{"compound": "Ru(101̄0) surface of hcp Ru with one chemisorbed Al atom per cell", "system": "cleavage plane chosen to leave the surface layer 0.78 Å above the adjacent layer, periodic surface cell of 92 Å²", "method": "r²SCAN", "avg. Ru-Al bond length, deposit–substrate [Å]": 2.54}
{"compound": "hcp ruthenium (101̄1) surface beneath a thin melt-quenched layer of Al₂O₃", "system": "105 Å² surface cell, slab cut so its surface layer lies 0.34 Å above the subsurface layer, covered by 52 atoms per nm², mean of 2 samples", "method": "r²SCAN", "remark": "a learned potential made the layer", "avg. Ru-Al bond length, deposit–substrate [Å]": 2.77, "avg. Ru-O bond length, deposit–substrate [Å]": 2.21}